Simulation summary

NbAl3 (I4/mmm), D022 structure, in tension along [001], other stresses relaxed; r2SCAN meta-GGA; lowest normal-mode frequency of a small supercell at tensile strain ε = 12.5% (centre-of-mass translations omitted, negative for an unstable mode): 2.57 THz; lowest normal-mode frequency of a small supercell at tensile strain ε = 15% (centre-of-mass translations omitted, negative for an unstable mode): 1.47 THz